Computed values

When an adatom of Pd on free-standing monolayer 2H-MoTe2 is calculated with HSE06 (remark: such sites, shapes and spins missed their lab check), the net spin moment (charge 0) is 0.0 μB, the distance from the Pd atom to its nearest neighbour, Te (charge 0) is 2.56 Å, the height of the Pd atom above the sheet's outer atomic plane (charge 0) is 1.34 Å and the Bader charge of the Pd atom (charge 0) is -0.21 e.
We ran r²SCAN with spin–orbit coupling + Boltzmann transport with a constant mean free path on CuYAs2 (P4/nmm) (DFT-r2SCAN optimised crystal structure) (remark: the same calculation in r2SCAN missed its lab check; the mean Hall coefficient's sign depends on the scattering that is assumed; so anisotropic that a polycrystal's value can lie far from the mean; numerically unsure, as it hardly conducts in one direction) and found that its ordinary weak-field Hall coefficient at 295 K (negative if electron-like) (field along a) is 0.145 ×10⁻¹⁰ m³/C, its ordinary weak-field Hall coefficient at 295 K (negative if electron-like) (field along c) is 2.34 ×10⁻¹⁰ m³/C and its ordinary weak-field Hall coefficient at 295 K (negative if electron-like) (averaged over directions) is 0.878 ×10⁻¹⁰ m³/C.
We ran r²SCAN+rVV10 on rev-vdW-DF2 geometries on an ordered monolayer of the thiol C18H38S (R-SH → RS* + ½ H2, R = octadecyl) on clean TiN(100) surface (Γ = 3.2 molecules nm⁻², 2/cell) (remark: this kind of calculation missed its lab check; such changes were mostly too negative) and found that its change in work function on coating is 0.83 eV.
We ran r²SCAN+rVV10 on a shorted capacitor of wurtzite AlN (0001) between Al-ended CoAl(001) electrodes (8 cation planes thick, CsCl-type CoAl strained to fit the film, abrupt single-domain model, planes counted from the interface that the polarization points away from) (remark: not checked against measurements) and found that its out-of-plane polar cation-anion offset in cation plane 7 is 0.61 Å and its out-of-plane polar cation-anion offset in cation plane 8 is 0.63 Å.
When the reaction S(surface) + 1/2 O2(g) → O(surface) + 1/2 S2(g) on 1L MoS2, oxygen-for-sulfur substitution, 0.7 atoms/nm² (1.40 nm² surface cell) is calculated with r²SCAN+rVV10 (remark: not checked against measurements), the mean reaction energy (from zero up to this coverage) is -0.56 eV.
We ran PBE0-D3(BJ)//ωB97X-D3(BJ) on gaseous Nb(NtBu)(NEt2)⁻ (doublet, anion of: (tert-butylimido)(diethylamido)niobium) (remark: a ground state's spin is unsure) and found that its electronic energy of the quartet relative to the doublet is -0.13 eV.
When an O atom (bonded to 3 In and 1 Ga; 3.48 Å from the defect) at an O vacancy holding one H (charge +1; as H on metal; the missing O was bonded to 4 In; nearest metals In at 2.2 Å, In at 2.2 Å, In at 2.5 Å, In at 3.1 Å and Zn at 3.4 Å) in In-Ga-Zn oxide (amorphous, 10:1:1 metal atomic ratio) is calculated with r2SCAN (remark: such values missed their lab check; a learned potential made the glass; the sign means little, as η is near 1), the quadrupole coupling C_Q of ¹⁷O is 2.22 MHz and the field-gradient asymmetry η is 0.91.
When the F_i–O_i pair in 4H-silicon carbide (P6_3mc) (4H polytype, charge 0, spin 1/2, about Cs symmetry, nucleus: C with 4 Si at 1.89 to 1.91 Å, 2.79 Å from the atom with the most spin) is calculated with r²SCAN on HSE06 geometries (remark: this charge is never the stable one), the net spin on the atom (in its Voronoi cell) is 0.089 electrons.
When an ordered monolayer of the phosphonic acid C12H27O3P (R-PO(OH)2 → RPO3H* + ½ H2, R = dodecyl) on (111) face of bare copper (Γ = 3.64 molecules nm⁻², 1/cell) is calculated with BEEF-vdW on rev-vdW-DF2 geometries (remark: this kind of calculation missed its lab check; such changes were mostly too negative), the change in work function on coating is -0.85 eV.
When an O atom (bonded to 2 In and 1 Ga; 2.86 Å from the defect) at interstitial H (charge -1; as H on metal; nearest metals Ga at 1.8 Å, In at 1.8 Å, In at 2.9 Å, Ga at 3.0 Å and Ga at 3.3 Å) in amorphous In-Ga oxide (In:Ga = 2:1) is calculated with r2SCAN (remark: not checked against measurements; a learned potential made the glass; usually not the lowest form at this charge; without the cell's charged background, about 0.2 eV higher per unit of positive charge; with the core hole its sign may differ), the initial-state O 1s binding-energy shift (relative to its element's mean in the defect-free film) is -0.78 eV and the initial-state O 1s binding-energy shift (relative to the same atom without the defect) is 0.07 eV.
When a C atom (bonded to 3 H and C) of intact adsorbed Si(nPr)Cl3 on clean (110) surface of molybdenum (0.89 nm⁻² coverage) is calculated with r²SCAN+rVV10 (remark: at best metastable, as a reacted form is lower), the shortest bond length C-H is 1.09 Å, the longest bond length C-H is 1.10 Å, the bond length C-C is 1.52 Å and the height above the adsorbate-free surface's top heavy atom is 3.9 Å.
We ran r2SCAN on vacancy-assisted diffusion of substitutional Mg on Zn sites in zinc oxide (path: the lowest for long-range travel within one plane, charge -2) (remark: a rival form or path lies close; not checked against measurements) and found that its migration barrier at a hydrostatic volume change of -1.5% is 0.994 eV, its migration barrier at a hydrostatic volume change of +1.5% is 1.019 eV, its migration barrier at -2% biaxial strain in the (001) plane is 1.011 eV, its migration barrier at +2% biaxial strain in the (001) plane is 0.976 eV, its migration barrier at -1% strain under uniaxial stress along [100] in the most favourable orientation is 1.008 eV and its migration barrier at +1% strain under uniaxial stress along [100] in the most favourable orientation is 0.998 eV.